| formula | symmetry | theory | mean atomic volume [Å^3/atom] |
|---|---|---|---|
| orthorhombic BaCaCuAg | Amm2, no. 38 | r2SCAN | 30 |